[r2SCAN+rVV10] film of AlGaAs2(001) (P-4m2) [zincblende (100)] on Pb2ZrTiO6(110) (I4mm) [perovskite (100)]: work of separation = 1.78 J/m², interface dipole = 1.89 eV
[r2SCAN+rVV10] Pm-3m LuPd(110) on Pnma FeB(001): work of separation = 3.08 J/m², shortest distance across = 2.32 Å, contact potential = -1.13 eV
[r2SCAN+rVV10] film of SrN2O6(100) (Pa-3) on Cu3TaSe4(100) (P-43m): work of separation = 0.15 J/m², interface dipole = -1.24 eV
[r2SCAN+rVV10] I41md TaAs(001) on P4/nmm TmOI(001) (remark: this method failed a lab check: work of separation): work of separation = 0.31 J/m²
[r2SCAN+rVV10] I41md NbP(001) on Fm-3m PaAs(100) (remark: the work of separation and contact potential missed their lab checks): work of separation = 1.98 J/m², contact potential = 1.28 eV
[r2SCAN+rVV10] film of GeO2(10-10) (P3121) on BaBr2(001) (Pnma): work of separation = 0.37 J/m², shortest distance across = 2.33 Å, interface dipole = 0.92 eV
[r2SCAN+rVV10] film of Cu3Sn(001) (Pmmn) on NbP(001) (I41md) (remark: the work of separation and contact potential missed their lab checks): work of separation = 1.63 J/m², contact potential = 0.06 eV